First-principles data

We ran B2GP-PLYP-D3(BJ)//ωB97X-D3(BJ) on the gas-phase reaction e + PtF<sub>2</sub> → PtF + F⁺ + 2e (remark: not checked against measurements) and found that its 0 K thermochemical limit for the reaction is 21.82 eV.
When F migration by the interstitial mechanism in TiSi2 in Fddd (at the highest saddle for diffusion in three dimensions, F next to 1 Si and 1 Ti) is calculated with r²SCAN, the minimum F-Si distance is 1.73 Å, the minimum F-Ti distance is 1.98 Å, the distance from F to the nearest ideal Si lattice site is 1.23 Å and the jump length of F is 1.74 Å.
We ran PBEsol on rescaled r2SCAN geometries on an unsupported nanowire of diameter 0.96 nm with its axis along [2-1-10], made of Os in P6<sub>3</sub>/mmc, #194 (14 atoms in one repeat length) (remark: functionals differ widely on its moments) and found that its density of states at the Fermi level is 1.17 states/(eV atom).
When interstitial H in a stack of orthorhombic Hf0.5Zr0.5O2 between TiN(111) electrodes (interface #1, 1.8 Å from the electrode's outermost atomic layer, 6.3×10¹³/cm²) is calculated with LAK (remark: one site in one model; far spins add noise; not checked against measurements), the ΔE<sub>f</sub> at the gate-electrode Fermi level, H<sub>2</sub> molecules as reference is -0.75 eV.
When N2O adsorbed on bare Ge(100), with buckled dimers (p(2×2)) (coverage 0.78 per nm², reacted: split into N2 (unbound) and O (on Ge), 1 N-O bond opened) is calculated with RPBE-D3//r2SCAN+rVV10 (remark: the same calculation in r2SCAN+rVV10 missed its lab check; other products may be lower), the E<sub>ads</sub> for reactive adsorption from the gas phase (negative if exothermic) is -2.73 eV.
When rhombohedral InGaZnO<sub>4</sub> (R3m) with Zr substituting for 25% of the In (3.1×10²¹ dopants per cm³) (Ga and Zn on separate crystal planes, periodically arranged neutral dopants, cell fixed to the undoped r2SCAN one, spin-orbit interaction omitted) is calculated with TASK on r2SCAN geometries (remark: the same calculation in HSE06 missed its lab check), the conductivity effective mass along c (pristine host, rigid-band model, same electron density) is 1.07 m_0 and the basal-plane (⊥ c) electron conductivity mass of the pristine host under equivalent rigid-band n-type doping is 0.549 m_0.
When W on Dy's site in Dy2O3 in Ia-3 (on the 8a site with 6 O neighbours at a mean 2.28 Å) is calculated with DD-RSH-CAM (remark: spin-orbit coupling matters here, and is left out; less sure for a partly filled d or f shell; the host's gap may be too wide), the (2+/3+) thermodynamic transition level above the valence band edge is 3.47 eV, the (2+/3+) thermodynamic transition level below the conduction band edge is 3.27 eV, the (+/2+) thermodynamic transition level above the valence band edge is 4.33 eV, the (+/2+) thermodynamic transition level below the conduction band edge is 2.41 eV, the (0/+) thermodynamic transition level above the valence band edge is 4.97 eV and the (0/+) thermodynamic transition level below the conduction band edge is 1.77 eV.
When the reactant complex (RC) for TaF<sub>5</sub> + (CH<sub>3</sub>)<sub>3</sub>CNH<sub>2</sub> → Ta((CH<sub>3</sub>)<sub>3</sub>CNH)F<sub>4</sub> + HF (protolysis, gas phase) (singlet spin state) is calculated with ωB97M-V//ωB97X-D3(BJ) (remark: not checked against measurements), the ΔH_298 with respect to the isolated reactants is -146.9 kJ mol⁻¹.
When a free-standing (100) slab of monoclinic (P21/c) ZrO<sub>2</sub> with 6 cation layers (2 H<sub>2</sub>O(ads) per side per cell, cell area 28 Å²) is calculated with one-shot HSE06 on r2SCAN+rVV10 orbitals and geometries (remark: not checked against measurements; sensitive to the arrangement of H; the k-mesh can miss a band edge), the electron affinity from the bulk CBM, averaged over both surfaces is 2.21 eV.
We ran r2SCAN+SOC on YIrSi (yttrium iridium silicide) in Pnma, #62 (r²SCAN geometry, b < a < c setting) and found that its specific Sharvin conductance, (111) plane is 0.270 ×10¹⁵ S/m².
When CH<sub>3</sub>CH* → CH<sub>3</sub>C* + H* on the Si-terminated CoSi<sub>2</sub>(111) surface is calculated with rev-vdW-DF2, the breaking C-H bond distance at the TS is 1.59 Å, the magnitude of the imaginary vibrational wavenumber at the saddle point, slab kept rigid is 745 cm^-1, the net Bader charge of the adsorbate at the transition state is -0.92 e and the E<sub>ZPE</sub>(TS) − E<sub>ZPE</sub>(IS) is -0.17 eV.
When transfer of C<sub>6</sub>H<sub>6</sub> from adsorbed Mo(C<sub>6</sub>H<sub>6</sub>) to the Mo(111) surface, leaving a Mo adatom is calculated with optB88-vdW//rev-vdW-DF2 (remark: this method puts whole depositions too far uphill), the reaction energy relative to isolated adsorbed species, without coadsorbate interactions is 0.49 eV.
We ran ωB97M-V//ωB97X-D3(BJ) on the gas-phase dissociative ionization e⁻ + PMe2(NHMe) → PMe(NHMe)⁺ + CH3 + 2 e⁻ (remark: not checked against measurements) and found that its 0 K thermochemical limit for the reaction is 9.31 eV.
When the aqueous cleavage of the Si-N bond of Si(NH2)3-NHSi(OH)3 (a cluster model of silicon nitride) by H3PO4 (3 further explicit waters, etchant at 1 mol/L, an alternative to the lowest path found, associative path) is calculated with ωB97M-V/SMD//B3LYP-D4 (remark: this method missed its lab check; ωB97M-V's Si-N barriers are far below those from measured etch rates), the Gibbs free energy barrier at 25 °C (largest rise from the reactants or any preceding minimum) is 56.4 kJ mol⁻¹.
When the gas-phase reaction [ZnH(NEt2)]2 → 2 ZnH(NEt2) is calculated with a collision-limit estimate on CCSD(T)//PBE0-D3(BJ) (remark: not checked against measurements), the log10 of an upper bound on the high-pressure rate constant in s⁻¹ at 200 °C is 2.1, the log10 of an upper bound on the high-pressure rate constant in s⁻¹ at 300 °C is 5.1 and the log10 of an upper bound on the high-pressure rate constant in s⁻¹ at 400 °C is 7.1.
When the reaction [C8H17O3P]H* + Ru(EtCp)2 → [C8H17O3P]Ru(EtCp)* + EtCpH (Ru(EtCp)2 = bis(ethylcyclopentadienyl)ruthenium) at a full inhibitor layer of octylphosphonic acid (bound by OctPO3H2 + OH* → PC8H18O3* + H2O; 0.7 per nm²) on amorphous SiO<sub>2</sub> with a methylated surface, used as a model of SiOCH, having 2.8 Si-CH<sub>3</sub> and 1.4 OH per square nanometer (slab cell with a surface area of 1.45 nm²) is calculated with HSE06-D3(BJ)//r2SCAN+rVV10 (remark: not checked against measurements; one patch of a glass that a learned potential made; the slab may have a lower form), the energy of the adsorbed products relative to the separated reactants is 0.36 eV.
When the gas-phase dissociative electron attachment e⁻ + AlMe(OMe) → Al(OMe) + CH3⁻ is calculated with ωB97M-V//ωB97X-D3(BJ) (remark: not checked against measurements), the 0 K thermochemical limit for the reaction is 1.19 eV.
We ran r²SCAN on O-site F in amorphous In-Zn mixed oxide ([In]:[Zn] = 1:1) (where the host O had one 1.96 Å bond to Zn and two bonds to In of 2.02 and 2.14 Å) (remark: a learned potential made the glass; not checked against measurements; one site in one model; in a larger cell the conduction band may take its electrons) and found that its (-/+) thermodynamic transition level below the conduction band edge is -1.14 eV.
When Ta3Be2 in P4/mbm ((111) top surface, current in that plane and perpendicular to [10-1], single crystal with fully diffuse surfaces) is calculated with r2SCAN + a Boltzmann size-effect model (remark: not checked against measurements; its bulk resistivity comes from a calculation that missed its lab check; the phonons aren't converged), the thin-film resistivity at 295 K and 5 nm thickness is 47.7 micro-ohm cm, the thin-film resistivity at 295 K and 10 nm thickness is 41.6 micro-ohm cm and the thin-film resistivity at 295 K and 20 nm thickness is 38.7 micro-ohm cm.
We ran HSE06 on a near-interface N dangling bond back-bonded to three Ga atoms in Al<sub>2</sub>SiO<sub>5</sub>/GaN(0001) (1.2 Å from the Al<sub>2</sub>SiO<sub>5</sub>/N-face GaN(000-1) interface (interface 2), on the GaN side) (remark: one site in one model; this method failed its lab check on Si and SiC) and found that its vertical charge transition level above the GaN VBM (charge 0 → -1) is 2.47 eV, its relaxation energy after the vertical transition from charge 0 to -1 is 0.82 eV, its vertical charge transition level above the GaN VBM (charge -1 → 0) is 0.88 eV, its relaxation energy after the vertical transition from charge -1 to 0 is 0.77 eV and its total mass-weighted displacement, 0/-1 is 2.2 amu^½ Å.
When the B<sub>Ge</sub> defect in zincblende GeSi in F-43m, #216 (ordered host, 1×10²⁰ defects per cm³ in charge state -1, excluding free-carrier scattering) is calculated with PBEsol (partly with r2SCAN force constants) + T-matrix and Boltzmann transport (remark: the same calculation in r2SCAN missed its lab check on dopants that give free carriers; the real, disordered material conducts heat much less well), the mean phonon-defect scattering rate τ⁻¹ at a frequency of 0.5 THz is 0.010 ns⁻¹, the mean phonon-defect scattering rate τ⁻¹ at a frequency of 1 THz is 0.17 ns⁻¹, the mean phonon-defect scattering rate τ⁻¹ at a frequency of 1.5 THz is 0.97 ns⁻¹, the mean phonon-defect scattering rate τ⁻¹ at a frequency of 2 THz is 4.6 ns⁻¹, the mean phonon-defect scattering rate τ⁻¹ at a frequency of 3 THz is 59 ns⁻¹ and the mean phonon-defect scattering rate τ⁻¹ at a frequency of 4 THz is 81 ns⁻¹.
We ran HSE06 on CH<sub>2</sub> substituting for Se in freestanding monolayer 2H-WSe<sub>2</sub> (remark: not checked against measurements) and found that its formation energy when neutral (from graphite, H2 gas and solid Se) is 1.83 eV.
When the reaction SiH<sub>4</sub>* + Cl* → SiH<sub>3</sub>* + HCl* on Si-terminated Mo<sub>3</sub>Si(110) is calculated with r2SCAN+rVV10//rev-vdW-DF2 (remark: not checked against measurements), the reaction energy relative to isolated adsorbed species, without coadsorbate interactions is 0.96 eV.
We ran GGA-PBEsol on interstitial Cl at the 1/2⟨111⟩ edge dislocation in W in Im-3m (Burgers vector 1/2⟨111⟩, line along ⟨112⟩, glide plane (110), one defect per 7.7 Å of line) and found that its d<sub>NN</sub>(Cl) in the bulk is 2.15 Å and its Löwdin charge of Cl in the bulk is 0.61 e.